Computed values

crystal	symmetry	case	theory	remark	result	expt.
CsTlHgS2	P2/c, #13	-	r²SCAN	-	mean electronic relative permittivity 4.603; long-wavelength refractive index (mean over directions) 2.145	-
ScCuSi	P63/mmc	-	r2SCAN-L	-	formation energy -0.60 eV/atom	-
L12 Fe3Ge	-	(001) plane strained biaxially by +1.6%, remaining dimensions unchanged	r²SCAN	-	net magnetic moment 1.98 μB/atom	unstrained Fe3Ge (cubic L1_2 (ε1), Pm-3m): saturation moment per atom 1.65 μB (0 K)
In3GaSe2S2	R3m	+1.5% uniaxial strain along [11-20]	rVV10	-	volume 27.8 Å³/atom	-
cubic rhenium(VI) oxide	Pm-3m, #221	at p = 12 GPa	HSE06	-	calculated band gap 0.00 eV	ReO3 (Pm-3m) at ambient pressure: band gap 0 eV (metallic, no gap)
SrZnGeS4	I-4, #82	-	PET-OMat-S+D3(BJ) (machine-learned potential)	without LO-TO splitting	highest zone-center phonon frequency 389 cm-1	-
ordered Hf0.5Zr0.5Ag	P4mm, #99	-	MACE-MPA-0 (machine-learned potential)	doubtful: it relaxed to a cell whose proportions differ from the given one's by over 8%	elastic constant C44 76.06 GPa; Poisson's ratio (Hill average) 0.332; longitudinal speed of sound in a polycrystal 3.894 km/s; transverse speed of sound in a polycrystal 1.952 km/s; elastic Debye temperature 240.9 K	-
In4PN2Sb	Pm, #6	-	HISS	without LO-TO splitting	highest zone-center phonon frequency 536 cm-1	-